Computed values

When MgRhGe (I4/mmm, tetragonal) is calculated with r²SCAN, the unscreened plasma energy of free electrons is 4.63 eV, the least unscreened plasma energy over polarisations is 3.97 eV, the lowest plasmon is 16.65 eV, the sunlight absorbed by an opaque piece is 48 %, the daylight through a 10 nm film is 29 % and the width of hyperbolic range is 0.00 eV.
We ran r²SCAN on CrFe4Al3 (P4/mmm, tetragonal) and found that its mean Bader charge (Cr) is 0.34 e, its mean Bader charge (Fe) is -1.22 e and its mean Bader charge (Al) is 1.51 e.